Computed values

Compound	Symmetry	Case	Functional	Remark	Electron affinity χ [eV]	experiment
ThTlTe2Br	No. 11	(100) slab, 9.1 Å film	r2SCAN meta-GGA	-	4.30	-
MnS2	No. 164	free-standing 2D crystal, 1 layer	SCAN+rVV10	-	5.52	-
MgCdZn2Te4	No. 156	(11-20) slab, 6.6 Å film	HISS	-	3.08	-
In2SeS	No. 186	free-standing 2D crystal, 1 layer	PBEsol+D3(BJ)	doubtful	4.62	-
CsNaPH	No. 156	(11-20) slab, 5.1 Å film	DFT (PBEsol)	-	1.48	-
MgGa2GeO6	No. 15	(110) slab, 12.9 Å film	r2SCAN meta-GGA	-	4.77	-
SrZnBiH	P3m1	(11-20) surface, 11.2 Å film	HSE12	-	2.76	-
RbNaO	No. 129	(100) slab, 10.1 Å film	r2SCAN meta-GGA	-	1.12	-
AcFBrI	-	Cl substituting for F in a sheet, 1 in 9	r2SCAN meta-GGA	-	2.86	-
Cs2AgGaCl6	No. 225	(110) slab, 14.3 Å film	vdW-DF3-opt2	-	5.24	-
NaTaN2	No. 122	(110) slab, 11.3 Å film	HSE06 hybrid DFT	-	2.45	-
Al2O3	No. 36	(100) slab, 19.4 Å film	HSE06 hybrid DFT	-	6.34	Al2O3 (amorphous): electron affinity 3 eV